TlAlSe2 (space group I-4m2) by HSEsol → magnetic moment 0.00 μ_B/atom